DFT results

crystal & symmetry & system & theory & remark & result \\
\hline
fluorinated m-HfO$_{2}$(001) with 7.6 bridging F/nm² & - & C atom (in C4F5; bonded to 2 F and C; one of 2 alike) of reacted hexafluorobutadiene (split into C4F5 (on Hf and O) and F (on Hf)), adsorbate coverage of 0.95 per nm² & HSE06 ΔSCF on r²SCAN+rVV10 geometries & its lab check passed, but had no case like this; one of several forms of this termination; the surface is metastable, as it has a lower form; other products may be lower & C 1s core-level binding energy (CLBE, from the surface's pre-adsorption vacuum level, aligned to one measured peak) 295.35 eV \\
amorphous In-Ga-Zn oxide (In:Ga:Zn = 2:1:2) & - & O atom (bonded to 1 In, 1 Ga and 1 Zn; 3.51 Å from the defect) at an O vacancy (charge 0; the missing O was bonded to 1 Ga and 3 Zn; nearest metals Zn at 1.2 Å, Ga at 1.9 Å, Zn at 2.3 Å, Zn at 2.6 Å and Zn at 3.6 Å) & r²SCAN & such values missed their lab check; a learned potential made the glass & ¹⁷O quadrupole coupling constant (C_Q) 5.37 MHz; EFG asymmetry parameter η 0.39 \\
3C-silicon carbide & F$\bar{4}$3m & Co atom occupying a C lattice site (Co$_{\mathrm{C}}$), charge state +2, 1 unpaired electron, off-center Co, resembling a vacancy-interstitial pair, phonon-carrier scattering neglected & r²SCAN + T-matrix and Boltzmann transport & this method missed its lab check on dopants that give free carriers; the defect's scattering is probably a little low; leaves out scattering by the defect's spin or reorientation; may not be converged in the phonon mesh; rough, as a distortion around the defect is nearly unstable & critical defect density n$_{c}$ for a 10% loss of lattice thermal conductivity (LTC) at 300 K 1.6e+18 cm^-3; critical defect density n$_{c}$ for a 50% loss of lattice thermal conductivity (LTC) at 300 K 2.5e+19 cm^-3 \\
an O vacancy in amorphous In-Ga-Zn oxide (In:Ga:Zn = 4:1:1) & - & - & r²SCAN & a learned potential made the glass; not checked against measurements; the RPA puts such levels lower in energy; some of its traps are shallow in r2SCAN, and may ionise in a larger cell; leaves out sites that trap nothing; at some sites another trap is over 1 eV lower & transition energy E(+2/0), standard deviation over sites, after any downhill jump in each charge state 0.26 eV \\
β-Si3N4(10-10) with 4.5 NH2 and 4.5 NH per nm² & - & band of the Si-C stretch of CH3 bonded to Si (mixed with the rock of CH3 bonded to Si; 3 modes per cell) at the reacting site after the step N-H* + SiMe3(NMe2) → N-SiMe3* + HNMe2, 1.3 nm² cell & GGA-PBEsol & not checked against measurements; the product may have lower forms & IR band intensity per simulation cell (electric field along the surface normal) 3.0 km/mol \\
amorphous In-Zn-O with In:Zn = 1:5 & - & O atom (bonded to 4 Zn; 2.73 Å from the defect) at interstitial H (charge -1; as H on metal; nearest metals Zn at 1.7 Å, Zn at 1.7 Å, Zn at 2.1 Å, Zn at 2.6 Å and In at 3.1 Å) & r²SCAN & such values missed their lab check; a learned potential made the glass; usually not the lowest form at this charge; the sign means little, as η is near 1 & ¹⁷O quadrupole coupling constant (C_Q) -1.02 MHz; EFG asymmetry parameter η 0.95 \\
the aqueous reaction H3PO4 + TiF3(OSi(OH)3) → TiF3(OP(O)(OH)2) + Si(OH)4 & - & undissociated molecules at 1 mol/L in pure water, no explicit solvent & LC-ωPBE-D3(BJ)/SMD//B3LYP-D4 & checked against only a few measurements & G(products) − G(reactants) at 25 °C 9.1 kJ/mol \\
Ge diffusion along the Rh(111)/O-terminated α-quartz SiO$_{2}$(0001) coincidence interface & - & surface cell ratio 13:4, misorientation 13.9°, ε1 = -1.5% and ε2 = -1.5% in SiO$_{2}$ & RPBE & the same calculation in r2SCAN missed its lab check; an idealized interface & E$_{m}$(Ge_Rh–V_Rh) along [$\bar{1}$01] 2.02 eV; E$_{m}$(Ge_Rh–V_Rh) along [1$\bar{2}$1] 2.02 eV \\
YAl$_{3}$N$_{4}$ & Cm & Re atom occupying an Y lattice site (Re$_{\mathrm{Y}}$), ordered alloy, chemical potentials referenced to the elemental phases & HSE & a hybrid suits this metal reservoir poorly; not checked against measurements & formation energy with the Fermi level at midgap 3.61 eV; most stable charge state with the Fermi level at midgap 2 e; formation energy (charge +4, Fermi level at VBM) -1.41 eV; formation energy (charge +3, Fermi level at VBM) -1.17 eV; formation energy (charge +2, Fermi level at VBM) -0.12 eV; formation energy (charge +1, Fermi level at VBM) 1.76 eV \\
gas-phase addition Mo((CH3)3CN)2Cl2 + SiH4 → MoH(SiH3NC(CH3)3)((CH3)3CN)Cl2 & - & - & ωB97X-D3(BJ) & - & Hirshfeld atomic charge on molybdenum in reactant 1 0.70 e; length of the reacting Si–H bond in the second reactant 1.48 angstrom; MBO of the reacting Si–H bond in reactant 2 0.96; Hirshfeld charge on Si in the second reactant 0.29 e \\
clean cubic TaN(100) in a distorted geometry & - & C atom (bonded to H and 2 C, and to Ta of the surface; C-C 1.39 to 1.52 Å, C-surface Ta 2.47 Å) of intact adsorbed Ru(EtCp)2, adsorbate coverage of 0.65 per nm² & r²SCAN+rVV10 & the thin slab distorts; the surface is metastable, as it has a lower form; a lower magnetic state wasn't used; partly dissociated, with a bond stretched by over 18%; a bond of the surface opens & bonded C–H distance 1.09 angstrom; vertical position with respect to the top non-H surface atom prior to adsorption 1.6 angstrom \\
P21/c Hf$_{0.75}$Zr$_{0.25}$O$_{2}$ with 6.25% of the cations replaced by Ca, charge-balanced by O vacancies at 3.12% site concentration & - & zero stress, one Hf$_{23}$Zr$_{7}$Ca$_{2}$O$_{62}$ special quasirandom structure (SQS) & DFT-LDA & not checked against measurements & relative energy (polar Pca2_1 phase = 0) -33.3 meV per formula unit \\
aqueous [Cu(H2PO4)3(H2O)2]⁻ & - & square pyramidal, doublet, ligand bound by 3 phosphoryl O, protonated at phosphoryl O ×6; ligand, in any protonation state: phosphate & B3LYP-D4/C-PCM with no outer waters & - & largest harmonic vibrational wave number ν̃ 3816 cm⁻¹ \\
Ru(0001) with hcp-site O at one-quarter-monolayer coverage in a (2×2) arrangement & - & band of the bend of CH bonded to two C and Pt (the 2nd highest in wavenumber of 7 such; one mode per cell) at the reacting site after the step Pt(MeCp)Me3 → Pt(MeCp)Me2* + Me*, slab model with a cell area of 1.0 nm² & r²SCAN+rVV10 & the product may have lower forms & relative contribution of the named vibration to the band 78 % \\
hydroxylated α-Al2O3(1-102), with 4.1 terminal OH and 4.1 bridging OH per nm² & - & ordered monolayer of the aminosilane C8H21NSi (O-H* + R-SiMe2(NMe2) → O-SiMe2R* + HNMe2, R = butyl), 2.05 molecules per nm², 1 per cell & r²SCAN+rVV10 on rev-vdW-DF2 geometries & not checked against measurements & SAM formation energy per molecule vs the unfunctionalized surface and gas-phase precursor (negative if exothermic) -1.31 eV \\
MgO (magnesium oxide) & - & Pb atom occupying a Mg lattice site (Pb$_{\mathrm{Mg}}$), in the q = +2 charge state & r²SCAN & - & diagonal element of the isotropic on-site force-constant matrix of Pb 29.0 eV/Å² \\